Simulation summary

[rev-vdW-DF2] SiHBr3 adsorbed on the (131) surface of C54-phase TiSi2 with mixed Si/Ti termination (lattice parameters a < b < c) (remark: some starts fell apart, so it may be short-lived): ΔE_ZPE upon adsorption = -0.02 eV, sum of net atomic Bader charges over the adsorbate = -0.18 e, ΔΦ (after minus before adsorption) at one adsorbate per 1.11 nm² = -0.34 eV, harmonic ν_max of the adsorbate = 1956 cm-1